Calculated properties

SnMoO2 (P2/c, monoclinic)
functional: r2SCAN+U
stiffness coefficient c46: -9.1 GPa

Sr5Si3 (I4/mcm)
functional: r²SCAN
shortest Si–Si bond length: 2.46 Å
closest Sr–Si contact distance: 3.27 Å

Mg2SnN (P6_3/mmc, hexagonal)
functional: r²SCAN
electronic DOS at the Fermi energy: 0.24 per eV per atom

KLiNpCl6 (P-31c)
functional: r2SCAN+rVV10
magnetic polarization J: 0.14 T